DFT results

Task: estimate the PBE result for CdS (P63/mmc) (+2% biaxial strain in the (11-20) plane).
Answer: strain along the (11-20) plane normal -2.060 %

Task: estimate the PBE result for NiPt (P3m1, trigonal) (ε_biax = +0.8% in the (11-20) plane).
Answer: strain along the (11-20) plane normal -0.613 %

Q: What does PBE give for PbSnSTe (R3m) (+2.4% biaxial strain in the (11-20) plane)?
A: The strain along the (11-20) plane normal is -1.576 %.

Q: What does PBEsol give for HgZnSeTe (P3m1, trigonal) (ε_biax = +3% in the (11-20) plane)?
A: The strain along the (11-20) plane normal is -2.598 %.

Q: What does PBEsol give for InGaAl4N6 (P3m1, trigonal) (ε_biax = +1.6% in the (11-20) plane)?
A: The strain along the (11-20) plane normal is -0.992 %.

Q: What does PBE give for Co3InSnS2 (R-3m) (+1.5% biaxial strain in the (11-20) plane)?
A: The strain along the (11-20) plane normal is -0.803 %.

Task: estimate the PBE result for Cs4PbCl6 (R-3c, rhombohedral) (ε_biax = -0.8% in the (11-20) plane).
Answer: strain along the (11-20) plane normal 0.737 %

Q: What does PBE give for InAlPSb (P3m1, trigonal) (ε_biax = -1% in the (11-20) plane)?
A: The strain along the (11-20) plane normal is 0.772 %.

Q: What does PBE give for CrMoN2 (P-3m1, trigonal) (ε_biax = -0.75% in the (11-20) plane) (remark: doubtful)?
A: The strain along the (11-20) plane normal is 0.515 %.

Task: estimate the PBEsol result for KNi2In9 (P6/mmm) (-2% biaxial strain in the (11-20) plane).
Answer: strain along the (11-20) plane normal 1.781 %

Task: estimate the PBE result for Ni5Te8 (P-3m1, trigonal) (ε_biax = +1.6% in the (11-20) plane).
Answer: strain along the (11-20) plane normal -1.169 %

Q: What does PBEsol give for CoAg (P-6m2, hexagonal) (ε_biax = -3% in the (11-20) plane)?
A: The strain along the (11-20) plane normal is 3.663 %.

Task: estimate the PBE result for MgCdSe2 (P3m1, trigonal) (ε_biax = +0.75% in the (11-20) plane).
Answer: strain along the (11-20) plane normal -0.747 %

Task: estimate the PBEsol result for ilmenite-type MnNiO3 (R-3, rhombohedral) (ε_biax = -0.8% in the (11-20) plane).
Answer: strain along the (11-20) plane normal 0.647 %

Q: What does PBEsol give for 2H-SiC (P63mc) (-2% biaxial strain in the (11-20) plane)?
A: The strain along the (11-20) plane normal is 0.790 %.

Q: What does PBE give for CdZnSeTe (P3m1, trigonal) (ε_biax = +1.5% in the (11-20) plane)?
A: The strain along the (11-20) plane normal is -1.217 %.

Q: What does PBEsol give for Zn2HfSnO6 (R3, rhombohedral) (ε_biax = -1.2% in the (11-20) plane)?
A: The strain along the (11-20) plane normal is 1.063 %.

Q: What does PBE give for high tridymite (silica) (ε_biax = -1% in the (11-20) plane)?
A: The strain along the (11-20) plane normal is 1.001 %.

Task: estimate the PBEsol result for wurtzite InN (P63mc) (+1% biaxial strain in the (11-20) plane).
Answer: strain along the (11-20) plane normal -0.879 %

Q: What does PBE give for TiSi2TaC4 (P3m1, trigonal) (ε_biax = +0.8% in the (11-20) plane)?
A: The strain along the (11-20) plane normal is -0.457 %.

Q: What does PBEsol give for PbSn2SSe2 (P-3m1, trigonal) (ε_biax = -1.2% in the (11-20) plane)?
A: The strain along the (11-20) plane normal is 0.934 %.

Task: estimate the PBE result for h-BN-type magnesium oxide (ε_biax = -1.6% in the (11-20) plane).
Answer: strain along the (11-20) plane normal 1.802 %

Q: What does PBE give for Ag5HgSbO6 (P-31c, trigonal) (ε_biax = -3.6% in the (11-20) plane)?
A: The strain along the (11-20) plane normal is 5.138 %.

Q: What does PBE+D3(BJ) give for SbVSe4 (P-6m2) (+1% biaxial strain in the (11-20) plane)?
A: The strain along the (11-20) plane normal is -0.422 %.